formula & symmetry & functional & minimum distance from Pb to any other atom [Å] \\
\hline
TlPbI2Br & P21/m & GGA-PBEsol & 2.909 \\
O6 Pb1 Sr1 Zr2 & Cm & GGA-PBE & 2.398 \\